Calculated properties

r2SCAN+U gives Fe2ClF5 (space group I41md, #109) an energy of formation of -2.33 eV per atom.